## cadmium scandium sulfide CdSc2S4 (space group I-4)
PET-MAD-S 1.6 (machine-learned potential) results
formation energy: -1.59 eV per atom

## intermetallic SrMg4Al (space group P-6m2)
DFT (LDA) results
formation energy: 0.03 eV per atom

## Zr2SSe2Te (space group P3m1)
r2SCAN+D3(BJ) results
formation energy: -1.36 eV per atom

## TiZn2 (space group Fd-3m)
DFT-PBEsol results
formation energy: -0.22 eV per atom

## HfZrSe4 (space group R-3m)
PET-MAD-S 1.6 (machine-learned potential) results
formation energy: -1.22 eV per atom

## SbGaSe2Te (space group Cm)
DFT-r2SCAN results
remark: doubtful: it includes the strain energy of another functional's geometry
formation energy: -0.29 eV per atom

## Mn4GeS8 (space group F-43m)
DFT-PBE results
formation energy: -0.52 eV per atom

## cobalt nickel silicide CoNi3Si8 (space group Cmmm)
DFT-PBEsol results
remark: doubtful: it includes the strain energy of another functional's geometry
formation energy: -0.50 eV per atom

## TaNb3As2N2 (space group Cm)
PET-OMAD-S (machine-learned potential) results
formation energy: -0.81 eV per atom

## intermetallic CaNi5 (space group P6/mmm)
DFT (LDA) results
remark: doubtful
formation energy: -0.12 eV per atom

## silver gold cobalt oxide AgAuCoO2 (space group C2/c)
PBE+U results
formation energy: -0.62 eV per atom

## barium nickel tin telluride BaNiSnTe4 (space group I-4)
DFT-PBEsol results
remark: doubtful: it includes the strain energy of another functional's geometry
formation energy: -0.50 eV per atom